- HfSn₃O₈ in No. 47, strained +2.25% in shear between [100] and [001]: PET-MAD-S 1.6 (machine-learned potential) strain energy E_s 1.776 meV per atom, shear stress τ 2.127 GPa